Simulation summary

Sb₂Se₂Te, isolated sheet, under an in-plane biaxial strain of -1.5% | DFT-LDA (remark: doubtful) | electron affinity: 4.55 eV